an O vacancy near the interface of amorphous SiO2 on amorphous InGaZnO4, 0.8 Å into the amorphous InGaZnO4 from interface 1, total charge 0, reaction: among the atoms of the O vacancy + H2, a step that breaks Ga-H, In-O, In-O, In-Si and O-H and forms Ga-H, In-O, In-O and Si-H | hybrid DFT (HSE06) (remark: one path at one site in one model; a more direct path may be much lower; not checked against measurements) | energy of the transition state relative to the neutral site alone and H2 in the gas: 1.07 eV